{"compound": "orthorhombic ordered Pb2SnS2Te0.5Se0.5", "space_group": "Amm2", "method": "DFT (LDA)", "remark": "doubtful: it includes the strain energy of another functional's geometry", "Pb2SnS2Te–Pb2SnS2Se mixing energy (I4mm endmembers as reference) [meV per atom]": 10.65}